First-principles data

EAM (force field) run on Co2Pt2Cu3 (#160) finished: bulk modulus B = 162 GPa
PBEsol run on Au2Pd3Sn2 (#12) finished: bulk modulus B = 144 GPa
r2SCAN run on Ti3AgTe6 (#148), (11-20) slab, 13.1-Å-thick slab (remark: doubtful: it includes the strain energy of another functional's geometry) finished: surface energy per unit area = 0.35 J/m^2
BEEF-vdW run on Ag15InSn4 (#123), neutral Sn on the Ag site (site 4 of 6), 40-atom cell, chemical potentials of the pure elements (remark: doubtful: it includes the strain energy of another functional's geometry) finished: formation enthalpy = 0.84 eV